{"formula": "LiCuPa2Se6", "sg": "P1", "xc": "r2SCAN+rVV10", "avg. Bader charge (Li) [e]": 0.90, "avg. Bader charge (Cu) [e]": 0.40, "avg. Bader charge (Pa) [e]": 2.17, "avg. Bader charge (Se) [e]": -0.94}
{"formula": "Ce₂Si₇", "sg": "Cmmm", "xc": "r²SCAN", "worst-axis resistivity scaling figure of merit ρ0 × λ [×10⁻¹⁶ Ω m²]": 15.7}
{"formula": "In₂Pd₈S", "sg": "Immm", "xc": "r²SCAN", "real part of the dielectric function at 633 nm": -4.6, "imaginary relative permittivity (2nk) at 633 nm": 21}
{"formula": "NpPu₃S₄", "sg": "Pm3̄m", "xc": "r²SCAN", "ΔHf [eV atom⁻¹]": -2.13}
{"formula": "Br₈CsPuSn₂", "sg": "P1̄", "xc": "r2SCAN+rVV10", "atomic volume [Å3/atom]": 36.8}
{"formula": "K7NbP4", "sg": "Pmn21", "xc": "r2SCAN+rVV10", "avg. Bader charge (K) [e]": 0.74, "avg. Bader charge (Nb) [e]": 1.45, "avg. Bader charge (P) [e]": -1.66}
{"formula": "CsCl-type CdDy", "xc": "r²SCAN", "free-carrier plasma energy without interband screening [eV]": 4.25, "lowest plasmon energy [eV]": 12.42, "solar absorptance of an opaque sample [%]": 48, "daylight transmittance of a 10 nm film [%]": 29, "average interband dielectric loss factor ε″ over the 800–2500 nm band": 16}
{"formula": "CoPt₅", "sg": "P4/mmm", "xc": "r²SCAN", "g(EF) [per eV per atom]": 1.07}